Calculated properties

r²SCAN-D4/SMD//B3LYP-D4 gives Ga-N bond breaking by acid hydrolysis (H₃O⁺, aqueous) in the Ga(OH)₂(H₂O)-NHGa(OH)₂(H₂O) cluster model of GaN (3 further explicit waters, etchant at 1 mol/L, hydrolysis) (remark: this method missed its lab check; the change with temperature is unreliable; the metal has fewer neighbors than in many solids, so may react far more easily than its film; the metal may hold too few waters; ωB97M-V's barriers on metals are below measured ones; forms with a further bridge, which can be much lower, were left out) a log₁₀(k_TST/s⁻¹) per bond (80 °C, [etchant] = 1 M) of 3.3 and a log₁₀(k_TST/s⁻¹) per bond (160 °C, [etchant] = 1 M) of 5.1. r²SCAN-D4/SMD//B3LYP-D4 predicts that the aqueous oxidation of the Ge-Si bond of Ge(SiH3)(OH)2-SiH3 (a cluster model of SiGe) by peracetic acid with HF (3 further explicit waters, etchant at 1 mol/L, its parts already together, multistep oxidation) (remark: this method missed its lab check; the change with temperature is unreliable; ωB97M-V's barriers for Ge and SiGe are far above those from measured etch rates) has a log₁₀(k_TST/s⁻¹) per bond (80 °C, [preassociated etchant] = 1 M) of 0.3. PBE0-D3(BJ)/SMD//B3LYP-D4 predicts that the aqueous cleavage of the Ge-H bond of Ge(SiH3)2F-H (a cluster model of SiGe) by HF2⁻ (3 further explicit waters, etchant at 1 mol/L, direct path with no adduct) (remark: this method missed its lab check; the change with temperature is unreliable; ωB97M-V's barriers for Ge and SiGe are far above those from measured etch rates) has a log₁₀(k_TST/s⁻¹) per bond (80 °C, [etchant] = 1 M) of -6.3. LC-ωPBE-D3(BJ)/SMD//B3LYP-D4 predicts that Si-Si oxidation by H₂O₂(aq) at SiHF-Si (edge of H-passivated Si10 cage, Si(100) cluster model) (3 further explicit waters, etchant at 1 mol/L, multistep oxidation) (remark: this method missed its lab check; the change with temperature is unreliable) has a log₁₀(k_TST/s⁻¹) per bond (80 °C, [etchant] = 1 M) of -4.9. ωB97M-V/C-PCM//B3LYP-D4 gives the aqueous cleavage of the Si-N bond of Si(NH2)(OH)2-NHSiH3 (a cluster model of silicon nitride) by F⁻ (3 further explicit waters, etchant at 1 mol/L, associative path) (remark: this method missed its lab check; the change with temperature is unreliable; ωB97M-V's Si-N barriers are far below those from measured etch rates) a log₁₀(k_TST/s⁻¹) per bond (80 °C, [etchant] = 1 M) of 1.1. r²SCAN-D4/SMD//B3LYP-D4 predicts that Si-O bond breaking by HF(aq) plus H₃O⁺(aq) in SiO₂ modeled as a Si(OH)₃-OSi(OH)₃ cluster (3 further explicit waters, etchant at 1 mol/L, its parts already together, associative path) (remark: this method missed its lab check; the change with temperature is unreliable) has a log₁₀(k_TST/s⁻¹) per bond (80 °C, [preassociated etchant] = 1 M) of 3.3. LC-ωPBE-D3(BJ)/SMD//B3LYP-D4 gives the In-P bond-breaking step in wet etching of InP (modeled by the In(OH)₂(H₂O)-PH₂ cluster) by liquid water (2 further explicit waters, in pure water, hydrolysis) (remark: this method missed its lab check; the change with temperature is unreliable; the metal has fewer neighbors than in many solids, so may react far more easily than its film; the metal may hold too few waters; ωB97M-V's barriers on metals are below measured ones) a log10 of the Eyring rate constant per bond (s⁻¹) in pure water at 80 °C of -0.3 and a log10 of the Eyring rate constant per bond (s⁻¹) in pure water at 160 °C of 0.3. LC-ωPBE-D3(BJ)/SMD//B3LYP-D4 gives peracetic acid oxidation of the Ge–Ge bond of the Ge model cluster Ge(OH)₃–GeH₃ in water (3 further explicit waters, etchant at 1 mol/L, multistep oxidation) (remark: this method missed its lab check; the change with temperature is unreliable; ωB97M-V's barriers for Ge and SiGe are far above those from measured etch rates) a log₁₀(k_TST/s⁻¹) per bond (80 °C, [etchant] = 1 M) of -10.0.